ScHf4Ti (Amm2) was studied in DFT-HSE06, where its atomic volume equals 22 Å³ per atom.

intermetallic V2MoAl (#40) was studied in DFT-HSE06, where its electronic density of states near the Fermi level (within about 0.2 eV) equals 0.570 states/eV per atom.

stannite Cu2ZnSiTe4 (I-42m) (+2.4% biaxial strain in the (100) plane) was studied in DFT-r2SCAN, where its softest optical mode frequency at q = 0 (negative if unstable) equals 58.50 1/cm.

Within DFT-r2SCAN, AlGa3N3P (#8) is found to have a highest Γ-point phonon frequency of the simulation cell of 606.3 1/cm and an alloy formation enthalpy from the Cm parent compounds Ga4N3P and Al4N3P of -4.174 meV atom⁻¹.

intermetallic HfTiCu (#107) was studied in DFT-PBEsol, where its Debye temperature ΘD from the average sound velocity equals 323.5 K.

Within DFT-PBEsol, Cu2GeTe3 (Imm2) (-1% biaxial strain in the (010) plane) is found to have an atomic volume of 26 Å³ per atom.

intermetallic Zr2VAl3 (#166) (ε_[0001] = +2.4%, uniaxial) was studied in DFT (LDA), where its calculated VBM–CBM gap equals 0.0 eV.

Within DFT (LDA), Al4As3Sb (#221) is found to have a transverse acoustic velocity vT in polycrystalline form of 2.054 km/s and a Debye temperature ΘD from the average sound velocity of 258.7 K.